tetragonal SrRuAgP (100) [P4/nmm, tetragonal], 7.9 Å film | HSE06 (remark: doubtful: it includes the strain energy of another functional's geometry) | surface energy per unit area 1.17 J m-2
cubic MgAgBi (110) [F-43m, cubic], 16.4 Å film | HSEsol | work function Φ 4.23 eV
TiSe2, As_{Se} defect in a sheet, 1 in 24 | BEEF-vdW (remark: doubtful: it includes the strain energy of another functional's geometry) | substitutional energy 1.57 eV
Ba3V2O8 [R-3m], Cr substituting for V, 1 in 4 | DD-PBE0 (remark: doubtful: the run may have ended in a false, metastable or unconverged electronic or spin state) | calculated widest band gap in the vicinity of the Fermi level 2.161 eV; vs observed: undoped Ba3V2O8 (rhombohedral, R-3m): optical gap 4.0 eV (fundamental absorption boundary, optical absorption)
orthorhombic ScZrZn2 (010) [Cmcm, orthorhombic], 4.7 Å film | BEEF-vdW | work function Φ 3.60 eV
tetragonal Mg2WPd9 [P4/mmm, tetragonal], V_{Mg} (q = 0) defect, 48-atom cell, from the pure elements | PBEsol | formation enthalpy 3.54 eV
hexagonal Ca3PdAl3Ge2 (10-10) [P-62m, hexagonal], 6.0 Å film | r2SCAN+SOC (remark: doubtful: it includes the strain energy of another functional's geometry) | surface energy per unit area 1.19 J m-2
V3Ga2N [P4132], F substituting for N, 1 in 4 | PET-MAD-S 1.6 (machine-learned potential) | substitutional energy 0.40 eV